Simulation summary

[PET-MAD-S 1.6 (machine-learned potential)] CsTaF3 in P63/mmc: lowest Γ-point phonon frequency excluding acoustic modes (imaginary reported as negative) = -59.67 cm^-1
[PBEsol] Na₂LaYSe₄ in P2/m: lowest Γ-point phonon frequency excluding acoustic modes (imaginary reported as negative) = 58.71 cm^-1